Computed values

SevenNet-0 (machine-learned potential) run on WGeSi in I4mm, tetragonal, Al_{Si}, 1 in every 9 substituted finished: ΔE_sub = -0.1 eV
r²SCAN+D3(BJ) run on tetragonal LiH2N, neutral Vac_{H} (site 1 of 2), 32 atoms per supercell, pure elements as reference (remark: doubtful: it includes the strain energy of another functional's geometry) finished: E_form = 2.3 eV
GGA-PBE run on (11-20) CuNi surface in P-6m2, hexagonal, slab thickness = 7.4 Å finished: DOS within ~0.2 eV of E_F = 1.248 states/eV per atom
GGA-PBEsol run on ZnCd2O3 in P-3m1, trigonal finished: DOS within ~0.4 eV of E_F = 0.030 states/eV per atom
MACE-MPA-0 (machine-learned potential) run on (0 0 1) W2Ta surface in Fmmm, orthorhombic, slab thickness = 20.2 Å finished: surface formation energy = 3.4 J/m²
GGA-PBEsol run on (0 0 1) Ge surface in Cmcm, orthorhombic, 6.6 Å film with H-terminated surfaces finished: centre-to-centre vertical distance between the film's highest and lowest atoms other than hydrogen = 4.084 Å, minimum pair distance r_min (H atoms omitted) = 2.443 Å
GGA-PBEsol run on YbTe, (001) film, ~12 Å thick, outermost Yb replaced by Pb finished: WF = 3.7 eV
r²SCAN run on InPd2CaSr in Cc, monoclinic finished: average volume per atom = 24 Å³/atom
revPBE run on beta-Sn-type InSb finished: Fermi-level density of states = 0.424 states/eV per atom, average electron speed at the Fermi level = 11.54 10⁵ m/s
PBE0@PBE run on Hf3Se5S in P31m, trigonal, sheet, 1 monolayer finished: ionisation energy = 6.5 eV
MACE-MPA-0 (machine-learned potential) run on Mg2SnGeO6 in R3, neutral Mg vacancy (site 1 of 2), 40-atom cell, from the pure elements finished: E_form = 7.5 eV
GGA-PBE run on Si3N4, (0001) film, about 7 Å thick finished: electron affinity χ = 3.9 eV